1. amorphous SiO$_{2}$ with 4.1 OH per 100 Å² of surface, reaction O-H* + InMe3 → O-InMe2* + CH4 (InMe3 = trimethylindium) at a full inhibitor layer of (dimethylamino)trimethylsilane (bound by SiMe3(NMe2) + H* → SiC3H9* + C2H7N; 2.8 per nm²), 1.45 nm² surface unit cell: optB88-vdW//r²SCAN+rVV10 (remark: not checked against measurements; one patch of a glass that a learned potential made; the slab has a lower form) transition-state energy referenced to the reactants at infinite separation 0.64 eV, activation barrier from the adsorbed state 1.37 eV, shift of the transition-state energy by the inhibitor, inhibited less uninhibited surface, each at its best site 1.31 eV, ΔE$_{r}$ for forming the adsorbed products from the non-interacting reactants -0.80 eV, reaction energy from the separated reactants to the separated products -1.11 eV
2. the reaction hfac* + H2O* → Hhfac* + OH* on Ru(0001), Hhfac: hexafluoroacetylacetone (enol), hfac: hexafluoroacetylacetonate: harmonic transition-state theory on optB88-vdW//rev-vdW-DF2 (remark: the same calculation in rev-vdW-DF2 missed its lab check on barriers) log10 k$_{b}$ (s⁻¹ per site, unit coverages) at 300 °C 12.3